{"compound": "amorphous SiO2 surface with 1.4 free OH/nm²", "system": "etch step (*O)3Si(OH) + HCl(g) → (*O)2SiCl(OH) + *OH (HCl breaking the Si-O back bond), at the Si that starts bonded to O at 1.62, O at 1.63, O at 1.65 and O at 1.66 Å, whose 1.66 Å bond breaks, 1.45 nm² cell", "method": "HSE06-D3(BJ)//r2SCAN+rVV10 with a CCSD(T) cluster correction", "remark": "not checked against measurements; one patch of a glass that a learned potential made; one site of one small amorphous model; the surface is metastable, as it has a lower form", "adsorption energy before reaction (negative if bound) [eV]": -0.37, "reaction energy (from the separated reactants to the product) [eV]": -1.34}
{"compound": "the reaction CuCl* → Cu* + Cl* on Al-terminated θ-CuAl2(001) precovered with 5.5 Cu per nm²", "system": "1.46 nm² cell", "method": "harmonic transition-state theory on rev-vdW-DF2", "remark": "this method missed its lab check on clean surfaces' barriers; the layer has a lower arrangement that the search missed; the surface itself rearranges; the layer rearranges into a lower form than its reference; a lower path, on which other bonds change too, may exist", "log10 of the reaction probability per collision from the gas (300 °C)": 0.0}
{"compound": "amorphous-phase In2O3", "system": "reaction In-O + HBr → In-Br + H-O of one molecule with one In-O bond, at one 2.24 Å bond picked for a low transition state, with the attacked In bonded to 5 O, and the leaving O to 4 In at angles of 97°, 101° and 135° to the bond", "method": "PBE0-D3(BJ) on r2SCAN+rVV10 geometries", "remark": "a learned potential made the glass", "calculated gap of the cell at Γ (before the molecule comes) [eV]": 2.91}
{"compound": "cubic cadmium monosulfide", "space_group": "F-43m", "system": "Bi_S", "method": "DD-RSH-CAM", "remark": "a further charge may be stable; this method missed its lab check", "highest stable charge [e]": 5, "lowest stable charge [e]": -1}